Task: estimate the r2SCAN+rVV10 result for the reaction In* + 3 HCl(g) + 2 CH3CN(g) → In vacancy holding 3 H + InCl3(CH3CN)2(g) at a top In atom (originally bonded to 5 O) on bare bixbyite In2O3(111) (1.78 nm² cell) (remark: not checked against measurements).
Answer: overall reaction energy per atom removed -2.79 eV

Q: What does PBE0-D3(BJ) give for the gas-phase reaction IrF6 + H2 → IrHF5 + HF (remark: not checked against measurements)?
A: The heat of reaction at 298 K (ΔH, negative if exothermic) is -24.3 kJ mol⁻¹ and the entropy change of the reaction at 298 K and 1 bar is 52 J/(mol K).

Q: What does PBEsol give for substitutional Al at the Ta site in an amorphous Al2O3 stack between TaN(001) electrodes with 4.8 extra O/nm² (in the electrode's outer plane at interface 1, at a site bonded to 5 N + 1 O, 8.0×10¹³ per cm²) (remark: one site in one model; only its sign was checked against measurements)?
A: The ΔΦe, positive for increasing effective work function is -0.02 eV.

Q: What does harmonic transition-state theory on rev-vdW-DF2 give for the reaction MoO(OH)* → MoO2* + H* on Si-terminated hexagonal MoSi2(10-11) (remark: this method missed its lab check on barriers)?
A: The log10 of the forward rate constant in s⁻¹ at 200 °C is 7.8, the log10 of the forward rate constant in s⁻¹ at 300 °C is 8.7, the log10 of the forward rate constant in s⁻¹ at 400 °C is 9.4 and the log10 kb (s⁻¹ per site, unit coverages) at 300 °C is 4.6.

Q: What does ωB97M-V//ωB97X-D3(BJ) give for the gas-phase I-loss channel [SiHCl2I]⁺ → [SiHCl2]⁺ + I (remark: not checked against measurements)?
A: The dissociation energy at 0 K is 1.12 eV.

Task: estimate the BEEF-vdW on rescaled rev-vdW-DF2 geometries result for substitutional Cu on the Ta site 3.7 Å below the N-terminated ε-TaN(10-11) surface (remark: the same calculation in rev-vdW-DF2 missed its lab check on pure metals).
Answer: E_sub (Cu replacing Ta, solid Cu and Ta as references) 4.17 eV

Q: What does r2SCAN give for a Nb_Sn center in rutile SnO2 [P4_2/mnm, No. 136] (charge +1)?
A: The distance of the niobium atom from its nominal lattice position is 0.00 Å.

Q: What does LC-ωPBE-D3(BJ)/SMD//B3LYP-D4 give for the Si–H bond-breaking reaction of silicon with HF in aqueous media (cluster model: Si(SiH3)F2–H) (3 further explicit waters, etchant at 1 mol/L, associative path) (remark: this method missed its lab check)?
A: The G_rel of the reactant complex (RC) at 25 °C, with the infinitely separated reactants set to zero is 22.1 kJ mol⁻¹, the Gibbs free energy of the first transition state (Si-F bond formation and H transfer) relative to the separated reactants at 25 °C is 24.0 kJ mol⁻¹, the Gibbs energy of the addition intermediate at 25 °C measured from the isolated reactants is 14.1 kJ mol⁻¹, the free energy of the Si–H cleavage/H-transfer transition state TS2 at 25 °C relative to the reactants at infinite separation is 56.3 kJ mol⁻¹ and the G(product complex) − G(separated reactants) at 25 °C is -70.6 kJ mol⁻¹.

Q: What does r2SCAN give for the complex of H with a Si dangling bond (three Si neighbors) in the vicinity of the Si(001)/Al2O3 interface (0.6 Å into the Si from interface 2, the lower (001) face of Si against Al2O3) (remark: one site in one model; a lower structure may be missing; the same calculation in HSE06 missed its lab check)?
A: The binding energy ΔEb at EF − EV(Si) = 0 (reference: H interstitial 7.9 Å into the Si, positive for a bound state) is 2.24 eV, the binding energy relative to interstitial H at a depth of 7.9 Å in the Si (positive if bound) with the Fermi level at Si midgap is 2.62 eV and the binding energy Eb vs. H_i located 7.9 Å into the Si (EF at the Si CBM, positive = bound) is 2.33 eV.

Q: What does DD-r2SCAN give for a Co_B center in c-BN (in its lowest form at each charge) (remark: not checked against measurements)?
A: The relaxation volume in charge state -1 with the Fermi level at the valence band maximum is 10.0 Å³, the V_rel (q = -1, EF = CBM) is 9.4 Å³, the dΔE_f/dε for (001) in-plane biaxial strain (positive in tension), q = -1, εF = 0 at the VBM is -401 meV/% and the dE^f/dε under [110] uniaxial tension, charge state -1, EF = EV is -202 meV/%.

Q: What does rev-vdW-DF2 give for the H-transfer step from adsorbed CHCHCHCH to the Mo(110) surface, CHCHCHCH* → CHCHCHC* + H* (remark: this method missed its lab check)?
A: The intrinsic activation energy of the surface step, from the adsorbed reactant is 0.52 eV.

Task: estimate the r2SCAN+rVV10 result for vacancy-compensated Y-doped HfO2 (monoclinic, P21/c) with 6.25% Y on cation sites and 1.56% vacancies on O sites (clamped to the polar phase's (001) plane at +1% biaxial strain, in its own lowest orientation, one quasi-random Hf30Y2O63 cell).
Answer: effective coordination number of Y 6.3, mean bond length around Y 2.244 Å, effective coordination number of Hf 6.7, mean bond length around Hf 2.132 Å, effective coordination number of O 3.4 and mean bond length around O 2.137 Å

Q: What does r2SCAN-D4//ωB97X-D3(BJ) give for the gas-phase dissociative electron attachment e⁻ + Y(OMe) → Y + OCH3⁻ (remark: not checked against measurements; an atom's spin-orbit lowering may be too small)?
A: The thermochemical threshold at 0 K is 3.36 eV.

Task: estimate the r2SCAN on r2SCAN+rVV10 geometries result for a C atom (in C4HF5, which has no bond to the surface; bonded to 2 C and F) of reacted hexafluorobutadiene (split into C4HF5 (with H from the slab, with no bond to the surface) and HF (with H from the slab, with no bond to the surface)) on TiN(111) slab capped by a complete O plane in place of the next N plane, with one O–H bond per three capping O atoms (coverage 1.08 per nm²) (remark: an idealized termination; other products may be lower; a charge-transfer final state, so the main line may lie higher).
Answer: C Bader charge (core-hole state, incl. hole charge) -0.49 e and Bader electron gain ΔN of the adsorbate in response to core ionization (overestimates the transferred charge) 0.57

Task: estimate the r2SCAN+rVV10 result for the reaction O-H* + HfCp(NMe2)3 → O-Hf(C5H5)(NMe2)2* + HNMe2 (HfCp(NMe2)3 = (cyclopentadienyl)tris(dimethylamido)hafnium) on methylated a-SiO2 (SiOCH model) with 2.8 Si-CH3 and 1.4 OH per nm² (1.45 nm² cell) (remark: one patch of a glass that a learned potential made; the slab may have a lower form).
Answer: H–N separation at the saddle point for the bond that forms 1.31 Å, Hf–O separation at the saddle point for the bond that forms 3.50 Å, dTS(O–H) of the bond cleaved in the reaction 1.16 Å, dTS(Hf–N) of the bond cleaved in the reaction 2.16 Å, lower bound on the magnitude of the imaginary vibrational frequency at the transition state 359 cm-1 and ZPE(TS) − ZPE(separated reactants) -0.03 eV

Q: What does HISS give for O at an interstitial site in amorphous In-Ga-Zn oxide (In:Ga:Zn = 1:1:2 at. ratio) (at a site where it rests at charge 0 as a peroxide ion, with O bonded to Ga at 1.90 Å, In at 2.47 Å, and O bonded to Ga at 1.89 Å, Zn at 2.03 Å, Fermi level at the conduction band minimum, against ½O2) (remark: a learned potential made the glass; not checked against measurements, and a related check on crystals missed; one site in one model)?
A: The E_f (q = 0) is 0.90 eV.

Q: What does LC-ωPBE-D3(BJ)/SMD//B3LYP-D4 with no outer waters give for the aqueous equilibrium [WOF5]⁻ + HF ⇌ [WF6(OH)]⁻ (remark: not checked against measurements, and ωB97M-V/SMD's mean absolute error on binding constants is 8.1 log units)?
A: The logarithmic equilibrium constant log K at 25 °C is -13.0.

Q: What does ωB97M-V//r2SCAN+rVV10 give for MeSH adsorbed on amorphous Si2N2O with 1.7 NH2, 3.4 OH and 3.4 NH per nm² (coverage 0.85 per nm², intact) (remark: not checked against measurements; one small patch, and a learned potential made the glass; the surface is metastable, as it has a lower form)?
A: The adsorption energy, negative when adsorption is favourable is -0.52 eV.

Q: What does scalar-relativistic r2SCAN give for the potassium–lutetium neutral-atom pair in isolation (lowest electronic state found, positive if the Lu end is positive)?
A: The electric dipole moment at an internuclear distance of 0.3 Å is -1.53 D, the electric dipole moment at an internuclear distance of 0.35 Å is -3.08 D, the electric dipole moment at an internuclear distance of 0.4 Å is -2.12 D, the electric dipole moment at an internuclear distance of 0.45 Å is -2.46 D, the electric dipole moment at an internuclear distance of 0.5 Å is -2.75 D and the electric dipole moment at an internuclear distance of 0.6 Å is -2.81 D.

Q: What does transition-state theory on rev-vdW-DF2//r2SCAN+rVV10 give for the reaction W(CO)6 → W(CO)5* + CO at a full inhibitor layer of aniline (bound by aniline + OH* → C6H6N* + H2O; 4.5 per nm²) on non-crystalline Al2O3 with 7.2 surface OH groups per square nanometer (1.11 nm² cell, gas at 10 Pa) (remark: not checked against measurements; from a constrained structure, not a true saddle; one patch of a glass that a learned potential made; the slab has a lower form; with estimated vibrations)?
A: The log10(k/s⁻¹) from the adsorbed state at 250 °C is -59.1.

Task: estimate the ωB97X-D3(BJ) result for gaseous Ta(GeH3)Cl4 (name: tetrachloro(germyl)tantalum).
Answer: zero-point energy EZP 0.791 eV

Q: What does r2SCAN ΔSCF on r2SCAN+rVV10 geometries give for an N atom (in C6H18N3Zr; bonded to 2 C and Zr, and to Zr of the surface; N-C 1.46 to 1.47 Å, N-Zr 2.24 Å, N-surface Zr 2.32 Å) of reacted Zr(NMe2)4 (split into C6H18N3Zr (on O and Zr) and C2H6N (on Zr)) on bare m-ZrO2(-111) surface (coverage 0.75 per nm²) (remark: its lab check passed, but had no case like this; other products may be lower)?
A: The N 1s BE (vs. E_vac of the adsorbate-free surface, one-point calibration to experiment) is 403.20 eV.

Q: What does HSE06 give for the Nb_Hf–V_O pair in m-HfO2 (on the O site with 3 Hf neighbours at a mean 2.08 Å, net spin 0 μB at charge +3 and 1 μB at charge +2) (remark: the pair isn't bound at some charges; such barriers missed their lab check, and real ones can be far lower)?
A: The Marcus barrier for electron capture in charge state +3 is 0.54 eV.

Q: What does transition-state theory on r2SCAN+rVV10 (no better than guessing on published processes) give for the initial uptake of W(CO)6 with no inhibitor on bare TiN(100) versus amorphous Al2O3 with 7.2 OH per nm² (precursor at 10 Pa) (remark: this method missed its lab check on sticking probabilities; first steps on ideal surfaces, not a film's selectivity; one patch of a glass that a learned potential made; the slab has a lower form; this approach missed its lab check on selectivity)?
A: The log10 of the uptake rate on TiN(100) over that on Al2O3 at 150 °C is 11.9.